First-principles data

Formula  Case  Functional  Mean bond length from Ni to the ligand's carbonyl O [Å]  Average Ni–OH bond length [Å]  Average Ni–OH₂ bond length [Å]  Hydrogen-bond number NHB (donor: solute, acceptor: outer waters)  Number of hydrogen bonds donated to the solute by outer-shell water molecules
[Ni(C5H7O2)(OH)(H2O)3] in water  octahedral, triplet, ligand bound by 2 carbonyl O; ligand, in any protonation state: acetylacetonate  B3LYP-D4/C-PCM with 12 explicit outer waters  2.053  2.044  2.145  6  7